First-principles data

When a sheet of Hf2Ti2S4TeSe3 (+1.5% uniaxial strain along the shortest lattice vector, other dimensions fixed) is calculated with DFT (LDA) (remark: doubtful), the ionization potential is 5.7 eV.

We ran DFT-HSE06 on a sheet of BiAsSeTe2 and found that its ionization potential is 5.3 eV.

When a sheet of ScSbSeTe2 is calculated with DFT-PBEsol (remark: doubtful), the ionization potential is 5.8 eV.

We ran DFT-PBEsol on a sheet of ScTeCl (+2% uniaxial strain along a shortest lattice vector, other dimensions held) and found that its ionization potential is 6.9 eV.

We ran HSEsol on a sheet of ordered GaSe0.5S0.5 (remark: doubtful) and found that its ionization potential is 6.5 eV.

We ran HSE06@PBE on a sheet of HfSn3S8 (+1% biaxial strain in its plane) and found that its ionization potential is 7.4 eV.

We ran PBE0@PBE on a sheet of PbO (lead oxide) and found that its ionization potential is 6.1 eV.

We ran DFT-PBEsol on a sheet of Ga4TeSeS2 (remark: doubtful) and found that its ionization potential is 5.2 eV.

We ran DFT-PBE on a sheet of W2TiS5Se (remark: doubtful) and found that its ionization potential is 5.9 eV.

When a sheet of GaS (gallium sulfide) (uniaxial ΔL/L_0 = -1.5% along the in-plane direction orthogonal to a shortest lattice vector) is calculated with DFT-PBEsol, the ionization potential is 6.3 eV.

We ran RPBE on a sheet of BiOI (+3% uniaxial strain along a shortest lattice vector, other dimensions held) and found that its ionization potential is 6.2 eV.

When a sheet of Al2InGaTeSe3 (in-plane ε_xx = ε_yy = -1%) is calculated with PBE0@PBE (remark: doubtful), the ionization potential is 6.4 eV.

When a sheet of InTe (indium telluride) is calculated with RPBE, the ionization potential is 5.3 eV.

We ran DFT-PBEsol on a sheet of SnGeS2Se2 (+2% uniaxial strain along the shortest lattice vector, other dimensions fixed) and found that its ionization potential is 6.0 eV.

We ran DFT (LDA) on a sheet of BiSbGa2Te6 (+3% biaxial strain in its plane) (remark: doubtful) and found that its ionization potential is 5.1 eV.

When a sheet of SnSeS (in-plane ε_xx = ε_yy = +1.5%) is calculated with r2SCAN+D3(BJ)-ATM, the ionization potential is 6.6 eV.

We ran DFT-PBE on a sheet of WO2 and found that its ionization potential is 6.4 eV.

When a sheet of Ge2PBr (uniaxially strained by +1.2% along a shortest lattice vector) is calculated with DFT (LDA), the ionization potential is 5.8 eV.

When a sheet of MnBiSbTe4 is calculated with DFT-PBEsol, the ionization potential is 4.5 eV.

We ran BLYP on a sheet of TiSTe (remark: doubtful) and found that its ionization potential is 4.7 eV.

When a sheet of SnAsSe is calculated with r2SCAN+rVV10, the ionization potential is 6.1 eV.

When a sheet of ordered In0.5Ga0.5S is calculated with DFT-r2SCAN (remark: doubtful), the ionization potential is 6.4 eV.

We ran DFT-PBE on a sheet of SnBiSbS4 (remark: doubtful) and found that its ionization potential is 5.9 eV.

When a sheet of TiSn2S6 (titanium tin sulfide) (in-plane ε_xx = ε_yy = +1.5%) is calculated with HSE03, the ionization potential is 6.9 eV.

We ran DFT-PBEsol on a sheet of CdI2 (cadmium iodide) (in-plane ε_xx = ε_yy = +1%) and found that its ionization potential is 6.4 eV.

When a sheet of MoO2Br2 (in-plane ε_xx = ε_yy = -0.5%) is calculated with optB88-vdW, the ionization potential is 6.7 eV.

When a sheet of CrOCl is calculated with DFT-HSE06, the ionization potential is 7.5 eV.

When a sheet of WSeTe is calculated with DFT-r2SCAN (remark: doubtful), the ionization potential is 5.5 eV.

We ran revPBE on a sheet of BiSb3Se6 (remark: doubtful) and found that its ionization potential is 5.1 eV.

We ran DFT-PBE on a sheet of InSbSeTe2 (remark: doubtful) and found that its ionization potential is 4.8 eV.

We ran RPBE on a sheet of SnPtS2Se2 (in-plane ε_xx = ε_yy = -1.2%) (remark: doubtful) and found that its ionization potential is 5.7 eV.

When a sheet of AgSbBr4 is calculated with AM05, the ionization potential is 5.8 eV.